{"compound": "tetragonal Zr₂VAl₃(103) slab", "space_group": "P4/mmm, #123", "method": "DFT (r2SCAN)", "work function φ [eV]": 4.28}
{"compound": "tetragonal Y₂NiSb₂(105) slab", "space_group": "I4̄2d, #122", "system": "ISPIN = 1", "method": "r²SCAN+rVV10", "work function φ [eV]": 3.85}
{"compound": "rhombohedral Y₃Pd₄(43̄1̄1) slab", "space_group": "R3̄, #148", "method": "DFT (r2SCAN)", "work function φ [eV]": 3.41}
{"compound": "Sr5Ge2", "space_group": "C2/c", "system": "(510) surface", "method": "DFT (r2SCAN)", "work function φ [eV]": 2.90}
{"compound": "rhombohedral ScNi₃(0001) slab", "space_group": "R3̄m, #166", "method": "DFT (r2SCAN)", "work function φ [eV]": 3.30}
{"compound": "tetragonal V₂Tc₂Si(001) slab", "space_group": "I4/mmm, #139", "method": "DFT (r2SCAN)", "work function φ [eV]": 5.10}
{"compound": "rhombohedral Ti₇WRu₆(112̄0) slab", "space_group": "R3̄, #148", "method": "DFT (r2SCAN)", "work function φ [eV]": 3.98}
{"compound": "cubic iron monosilicide(211) slab", "space_group": "Pm3̄m, #221", "system": "ISPIN = 1", "method": "DFT-PBEsol", "work function φ [eV]": 4.90}
{"compound": "TaFeGe", "space_group": "F-43m", "system": "(110) surface", "method": "DFT (r2SCAN)", "work function φ [eV]": 4.38}
{"compound": "orthorhombic CeNi₃(100) slab", "space_group": "Pmma, #51", "system": "ISPIN = 1", "method": "r²SCAN+rVV10", "work function φ [eV]": 3.39}
{"compound": "luzonite Cu₃AsS₄(102) slab", "method": "DFT (r2SCAN)", "work function φ [eV]": 5.54}
{"compound": "TaNi", "space_group": "Cmcm", "system": "(010) surface, no spin", "method": "DFT (r2SCAN)", "work function φ [eV]": 3.87}
{"compound": "rhombohedral TaNb₂C₂(0001) slab", "space_group": "R3̄m, #166", "method": "DFT (r2SCAN)", "work function φ [eV]": 4.60}
{"compound": "rhombohedral Ti₂TaB₆(101̄2) slab", "space_group": "R3̄m, #166", "method": "DFT (r2SCAN)", "work function φ [eV]": 4.39}
{"compound": "hexagonal LaNiSnH₂(112̄4) slab", "space_group": "P6₃/mmc, #194", "system": "ISPIN = 1", "method": "DFT (r2SCAN)", "work function φ [eV]": 3.68}
{"compound": "monoclinic TiVMoN₃(122̄) slab", "space_group": "P2₁/m, #11", "method": "DFT (r2SCAN)", "work function φ [eV]": 3.64}